Calculated properties

| compound | system | method | remark | ¹⁷O hyperfine coupling (A_xx + A_yy + A_zz)/3 [MHz] | anisotropic ¹⁷O hyperfine coupling constant b (A∥ = a + 2b) [MHz] | ¹⁷O C_Q [MHz] | Voronoi spin population of the atom [electrons] |
|---|---|---|---|---|---|---|---|
| monoclinic ZrO2 | substitutional Se impurity at the O site, charge +3, spin 1/2, on the O site with 3 Zr at a mean 2.09 Å, about C1 symmetry, nucleus: O with 3 Zr at 2.07 to 2.18 Å, 2.49 Å from the atom with the most spin | PBEsol on HSE06 geometries | this charge is never the stable one | -20.4 | -19.8 | -1.74 | 0.130 |